Computed values

Task: estimate the r²SCAN+rVV10 result for Ca2NiCd3Ga4 [P-4m2].
Answer: average volume per atom 21 Å3/atom

Q: What does MACE-MPA-0 (machine-learned potential) give for Sr3Ga2O6 [R-3c]?
A: The average volume per atom is 16 Å3/atom.